Calculated properties

According to HSE06, a barium-for-hafnium substitution neighboring interstitial fluorine (Ba(Hf)–F(i)) in m-HfO2 (remark: Ba_Hf–F_i can rearrange into a lower defect) has a (0/-1) level relative to the valence band maximum of 0.94 eV, a (0/-1) level's depth below the conduction band minimum of 4.75 eV, a (-1/-3) level relative to the valence band maximum of 2.21 eV and a (-1/-3) level's depth below the conduction band minimum of 3.47 eV. At the r²SCAN with HSE06 band edges level, the strontium vacancy (VSr) in Sr2Zr3O8 (space group C2/m) shows an unpaired-electron count n_unp at a net charge of +3 of 1, an unpaired-electron count n_unp at a net charge of +2 of 0.00, an unpaired-electron count n_unp at a net charge of -1 of 1 and an unpaired-electron count n_unp at a net charge of -2 of 0.00. At the r²SCAN+rVV10 with HSE06 band edges level, interstitial hydrogen (H(i)) in Cd4Te3Se (space group R3m) (under the most favorable growth conditions for the defect) shows a defect formation energy ΔH_D,q (q = +1, E_F = E_V) of 0.99 eV and a defect formation energy ΔH_D,q (q = -1, E_F = E_V) of 2.93 eV. At the r2SCAN level, the neutral titanium vacancy (VTi) in Ti2Si (space group I4/mcm) (titanium chemical potential at its upper limit) shows an unrelaxed formation energy E_f of 4.23 eV.